DFT results

rev-vdW-DF2 predicts that Ti_Ni in FM Ni(100) (site depth 1.7 Å) has a height of Ti above the clean surface's top atoms of -1.60 Å, a displacement of Ti from the lattice site of 0.09 Å, a distance from Ti to the nearest Ni of 2.45 Å, a Bader charge of Ti of 1.27 e, a change in the slab's magnetic moment of -3.7 μB and a largest displacement of a host atom of 0.09 Å.
r2SCAN+rVV10 gives 2-atom Mo nucleus on a Pt(111) substrate (most favorable adsorption geometry found, cluster unreacted with the surface) (remark: this method missed its lab check; the program warned about an electronic state) a binding energy per atom against isolated adatoms (positive if bound) of 0.15 eV, an energy to detach one atom as an isolated adatom of 0.29 eV, an energy per atom relative to the bulk metal of 1.34 eV and a binding energy per atom against free atoms (positive if bound) of 4.65 eV.
r²SCAN predicts that N_O in amorphous In-Zn oxide (In:Zn = 1:1) (first coordination shell of the O site before defect formation: Zn 1.95 Å, In 2.07 Å, Zn 2.08 Å, In 2.14 Å) (remark: a learned potential made the glass; not checked against measurements, and a related check on crystals missed; one site in one model) has a transition level above valence band (+1/-1) of 0.22 eV.
r2SCAN+rVV10 predicts that Sr-site-substituted SrTiO3 in the perovskite structure (1 Ba per 4 f.u.) ((111) film clamped to the lattice of SrRuO3, space group Pm) (remark: not checked against measurements; for one orientation of the dopants) has a share of O in the valence band edge of 0.99 and a share of Ti in the conduction band edge of 0.93.
HSE06 ΔSCF on r2SCAN geometries gives a Ga atom (neighbours O at 1.90, 1.91, 1.91 and 2.01 Å; H at 1.73 Å; nearest metal Zn at 3.05 Å; 1.73 Å from the defect) at an O vacancy holding one H (charge +1; as H on metal; the missing O was bonded to 3 In and 1 Ga; nearest metals Ga at 1.9 Å, In at 2.2 Å, In at 2.4 Å, In at 2.6 Å and Ga at 3.6 Å) in amorphous InGaZnO4 (remark: not checked against measurements; a learned potential made the glass; without the cell's charged background, about 0.2 eV higher per unit of positive charge) a core-level Ga 2p binding-energy shift (relative to its element's mean in the defect-free film) of 0.53 eV.
HSE06 on r2SCAN+rVV10 geometries predicts that vacancy-compensated Hf-doped zinc-blende Al0.67Sc0.33N (Hf on 12.5% and vacancies on 4.17% of cation sites) (σ = 0, single SQS configuration, Al24Sc16Hf6N48) (remark: this method missed its lab check) has a calculated band gap (counting any defect levels) of 2.44 eV.
B2GP-PLYP-D3(BJ)//ωB97X-D3(BJ) gives the vapor-phase elimination of atomic Br from CHBr3 to give CHBr2 (remark: not checked against measurements) a bond dissociation energy at 0 K of 2.50 eV.
HSE predicts that Ni in an interstitial position in hexagonal lanthanum oxide (space group P-3m1, no. 164) (remark: a lower state may be missing; less sure for a partly filled d or f shell; r2SCAN misplaces the host's 4f levels; the host's gap may be too narrow; this method missed its lab check) has a transition level above valence band (+3/+2) of 0.48 eV, a transition level below conduction band (+3/+2) of 4.79 eV, a transition level above valence band (+2/+1) of 2.57 eV, a transition level below conduction band (+2/+1) of 2.71 eV, a transition level above valence band (+1/0) of 3.18 eV and a transition level below conduction band (+1/0) of 2.09 eV.
rev-vdW-DF2 on r2SCAN+rVV10 geometries gives the reaction Si-O + H2O → Si-OH + H-O of one molecule with one Si-O bond in amorphous SiO2 with one OH group to six Si (modelled as Si36O75H6) (at the bond with the lowest transition state found) (remark: barely checked against measurements; the glass is a bond-switching model; probably about 0.2 eV too low, to judge by coupled cluster on molecules) an activation barrier (from the molecule's lowest state beside the bond) of 0.73 eV.
r2SCAN+rVV10//rev-vdW-DF2 predicts that the surface reaction CH3NCH2(a) → CH3NCH(a) + H(a) on the Si termination of TiSi(210) (unit cell axes b < c < a) (remark: the same calculation in rev-vdW-DF2 missed its lab check) has an activation barrier from the adsorbed reactant of 0.79 eV and an energy of the transition state relative to the gas-phase reactant of -0.99 eV.
rev-vdW-DF2 gives CH3C(C)CHC(C)CH2 adsorbed on Ru(10-15) (remark: this method missed its lab check) a formation energy (against CH4(g) and H2(g)) of 4.29 eV.
PBE0-D3(BJ)//ωB97X-D3(BJ) predicts that dissociative electron ionisation of isolated RuF2(OH) (products: RuF2, OH⁺, 2 e⁻) (remark: not checked against measurements) has a thermochemical threshold energy at 0 K of 15.38 eV.